First-principles data

[HSE06 hybrid DFT] MnGaBrCl4 (No. 12): calculated single-layer band gap = 4.54 eV
[r2SCAN meta-GGA] TaIr2.25Co0.75 (Pm-3m), random alloy: volume = 14 Å3/atom
[r²SCAN with HSE06 band edges] alpha-NaFeO2-type SrHfN2 (R-3m), Li on Sr's site, in the growth that favours it most: formation energy (charge +3, Fermi level at VBM) = 0.42 eV, formation energy (charge +2, Fermi level at VBM) = 0.99 eV, formation energy (charge -1, Fermi level at VBM) = 1.38 eV
[r2SCAN meta-GGA] β-strontium orthosilicate (001) (No. 14), Sr termination above O, from the bulk band edges: ionisation energy = 4.5 eV
[r2SCAN meta-GGA] Y3RhSi3 (20-1) (No. 12), Y termination above YSi: change in distance of the outermost Y atoms from the slab midplane on relaxation = -0.06 Å
[HSE06 hybrid DFT] Mg2SnGeP4 (110) (No. 82), MgGeP2 termination above P, from the bulk band edges: ionisation energy = 5.9 eV
[HSE06 hybrid DFT] α-alumina, Ti–Y complex (Ti_{Al}–Y_{Al}) (remark: shallow levels aren't counted): highest stable charge state = 2 e, most negative thermodynamically stable charge state = -2 e
[DD-RSH-CAM] LiMg4Os2H13 (No. 194), H-site vacancy, site 2b at 0 0 0.25 (remark: further charges may be stable): ε(+/0) − Ev = 3.91 eV, Ec − ε(+/0) = 1.90 eV, ε(0/-) − Ev = 4.10 eV, Ec − ε(0/-) = 1.70 eV
[HSE06 hybrid DFT] NaInW2O8 (P2/c), (100) surface, ending in half a plane of Na over O, from the bulk band edges: conduction band minimum below the vacuum level = 0.9 eV
[r²SCAN+U] ilmenite-type NiMnO3 (01-12) (No. 148), O termination above O and Ni: specific surface energy = 1.5 J m-2
[r2SCAN meta-GGA] LaMgPd2Ge2 (10-10) (No. 164), half a layer of LaMg termination above PdGe: vacuum work function = 3.3 eV
[r2SCAN meta-GGA] Li4Ca(BO3)2 (Pnnm), self-trapped electron: polaron binding energy = 0.70 eV, trap level below the conduction band edge = 2.94 eV, energy cost of the lattice distortion = 2.24 eV